Computed values

NbAu3Se2STe (space group #8) by LDA -> orientationally averaged effective hole mass (harmonic average) 0.414 m0, ΔH_mix relative to Au3NbSe3Te (R3m) and Au3NbS3Te (R3m) -3.999 meV per atom
ZnAlPSe (space group R3m), +0.8% biaxial strain in the (0001) plane by GGA-PBEsol -> lowest zone-centre optic mode frequency (negative when imaginary) 76.58 cm-1
Rh3In (space group I4/mmm), on the lattice of Pd3In by HSE -> calculated E_gap 0.0 eV
NbLi3O4 (space group #139) by HSE -> calculated E_gap 2.6 eV
Nb2MoPt (space group Fm-3m) by GGA-PBEsol (remark: without LO-TO splitting) -> highest optical phonon frequency at Γ 207 cm-1
ordered Ba0.5Sr0.5Cu2O2 (space group #119) by AM05 -> calculated E_gap 1.7 eV
Zn3PtSn8 (space group Pm-3m) by r²SCAN -> calculated E_gap 0.0 eV
RhRu5MoW (space group #38) by GGA-PBEsol -> Debye temperature Θ_D from the average sound velocity 520.5 K
GaZn2MgCa (space group #119) by r²SCAN -> mean atomic volume 20 Å^3/atom
C3Ge3Si2 (space group Pmm2) by PET-OMat-S (machine-learned potential) -> ΔH_f 0.3 eV per atom
AlAg4 (space group #71) by SCAN -> DOS within ~0.2 eV of E_F 0.235 states/eV per atom
inverse perovskite AlSc3N by r²SCAN -> mean atomic volume 17 Å^3/atom
Ga2ZnO4 (space group #63) by HISS -> mean atomic volume 9 Å^3/atom
Lu6Pb3O2 (space group I4/mmm) by MACE-MPA-0 (machine-learned potential) -> single-crystal elastic constant C44 21.44 GPa, polycrystalline Poisson's ratio ν (Hill average) 0.279, polycrystalline P-wave velocity 3.006 km s⁻¹, v_t (polycrystal) 1.663 km s⁻¹, Debye temperature Θ_D from the average sound velocity 192.1 K
ZrV2S2Se4 (space group C2/m) by BEEF-vdW (remark: doubtful: it includes the strain energy of another functional's geometry) -> ΔH_f -0.9 eV per atom
ZnIr2Zr (space group #123), under biaxial strain of +0.75% in the (110) plane by HSE12s -> mean atomic volume 16 Å^3/atom
Ga2Ag3Ca (space group #65) by r²SCAN-L -> ΔH_f -0.2 eV per atom
ordered Al0.75Ga0.25P0.5Sb0.5 (space group #5) by GGA-PBEsol (remark: doubtful) -> ε_s 13
NiRuHfSi2 (space group #119) by HSE -> DOS within ~0.2 eV of E_F 0.322 states/eV per atom
TiNbW2N4 (space group Pmm2) by r²SCAN -> DOS within ~0.2 eV of E_F 0.305 states/eV per atom
RuWTa4 (space group #123) by r²SCAN -> DOS within ~0.4 eV of E_F 0.531 states/eV per atom
GaNi2Fe2 (space group #166), fixed Fe2Ni2Al cell by GGA-PBEsol (remark: without LO-TO splitting) -> highest optical phonon frequency at Γ 265 cm-1
Al2InP2As (space group #156) by r²SCAN (remark: without LO-TO splitting) -> highest optical phonon frequency at Γ 425 cm-1
AlCo3V2 (space group #123) by GGA-PBEsol -> total magnetic moment per atom 0.6 μB/atom
α-PbO2 (space group Pbcn), -0.5% uniaxial strain along [100] by GGA-PBEsol -> energy relative to the unstrained structure 0.090 meV per atom, uniaxial stress (+ tensile, − compressive) -0.415 GPa
Ga2TeSe (space group P-6m2), +1.2% uniaxial strain along [11-20] by rVV10 (remark: without LO-TO splitting) -> highest optical phonon frequency at Γ 273 cm-1
TiHfSSe3 (space group P3m1), at 1 GPa by HSE12 (remark: doubtful) -> calculated E_gap 0.6 eV
ordered Ba2Si0.5Ge0.5Te4 (space group #6) by r²SCAN -> ΔH_f -1.3 eV per atom
ordered MgS0.25Se0.25Te0.5 (space group #38) by GGA-PBEsol (remark: doubtful) -> orientationally averaged effective hole mass (harmonic average) 0.495 m0
ordered CdS0.75Se0.25 (space group #8) by GGA-PBEsol (remark: without LO-TO splitting) -> highest optical phonon frequency at Γ 287 cm-1
SnNb3S8 (space group #164) by r²SCAN+rVV10 (remark: doubtful: it includes the strain energy of another functional's geometry) -> ΔH_f -1.0 eV per atom
ZnAg5 (space group #47) by r²SCAN -> lowest zone-centre optic mode frequency (negative when imaginary) 38.51 cm-1